Calculated properties

HISS predicts that a regular Sn-Al bond with added 2 H near the interface of amorphous Al2O3 on SnO(001) (at a depth of 0.7 Å in the SnO from interface 1) (remark: one site in one model; shallow levels aren't counted; the passivant doesn't stay bonded at the defect; the defect moves or rebonds away from this site) has a defect charge q stable over the whole SnO bandgap of 2 e.